Computed values

- CoPt8 in I4/mmm: PET-OMat-S (machine-learned potential) volume 15.2 Å³ per atom
- CO2 in C2, -3% biaxial strain in the (001) plane, other dimensions held: SevenNet-l3i5 (machine-learned potential) E_strained − E_unstrained 18.05 meV per atom, mean biaxial stress (tension positive) -10.74 GPa
- RbCd2BO3Br2 in R32: r2SCAN+D4 mh* (harmonic average over directions) 2.181 m_0
- SrNiTeO6 in P312, +2.4% (0001) biaxial strain: PBEsol+U calculated min. direct gap 1.605 eV